crystal; case; functional; remark; Bader charge on O in the ground state [e]; Bader charge of O with the core hole (hole charge included) [e]; adsorbate Bader electron gain in the core-hole state (overstates charge transfer); initial-state O 1s CLS range over like atoms (max − min) [eV]
dried amorphous SiO2 surface with strained, exposed Si and a free OH density of 1.4 nm⁻²; "O atom (bonded to C and Si; one of 2 alike) of intact adsorbed SiPh(OMe)3, at a coverage of 0.69/nm²"; r2SCAN on r2SCAN+rVV10 geometries; "one small patch, and a learned potential made the glass; the surface is metastable, as it has a lower form; at best metastable, as a reacted form is lower"; -1.40; -0.78; 0.07; 0.18